PBEsol ΔSCF on r2SCAN+rVV10 geometries predicts that a surface Si atom (bonded to 3 N, and to N of the adsorbate; 0.2 Å below the adsorbate-free surface's top heavy atom; one of 2 alike) beside reacted SiH(NMe2)3 (split into C6H18N3Si (on N and Si) and H (on N)) on clean (0001) surface of β-Si₃N₄ (adsorption density 0.67 nm⁻²) (remark: its lab check passed, but had no case like this; the surface is metastable, as it has a lower form; other products may be lower) has a core-level Si 2p3/2 binding energy (from the vacuum level of the adsorbate-free surface, calibrated to one measured line) of 107.42 eV and a core-level Si 2p3/2 binding-energy shift (relative to the substrate's own line) of 0.70 eV.
HSE06 ΔSCF on r2SCAN+rVV10 geometries predicts that a Si atom (in C3H9Si; bonded to 3 C, and to Si of the surface) of reacted SiMe3Cl (split into C3H9Si (on Si) and Cl (on Si)) on (2×2) adatom and rest-atom reconstruction of bare Si(111) (adsorption density 0.65 nm⁻²) (remark: its lab check passed, but had no case like this; the real surface's full reconstruction is left out; other products may be lower) has a core-level Si 2p3/2 binding energy (from the vacuum level of the adsorbate-free surface, calibrated to one measured line) of 104.60 eV and a core-level Si 2p3/2 binding-energy shift (relative to the substrate's own line) of 0.50 eV.
PBEsol ΔSCF on r2SCAN+rVV10 geometries predicts that a surface Si atom (bonded to O and 2 C, and to O of the adsorbate; 1.7 Å below the adsorbate-free surface's top heavy atom) beside reacted butanal (turned into C5H11O (with CH3 from the slab, on Si)) on amorphous SiO₂ (OSiMe3: 2.1 nm⁻², OH: 2.1 nm⁻²) (adsorption density 0.69 nm⁻²) (remark: its lab check passed, but had no case like this; one small patch, and a learned potential made the glass; the surface is metastable, as it has a lower form; other products may be lower) has a core-level Si 2p3/2 binding energy (from the vacuum level of the adsorbate-free surface, calibrated to one measured line) of 106.07 eV and a core-level Si 2p3/2 binding-energy shift (relative to the substrate's own line) of -2.06 eV.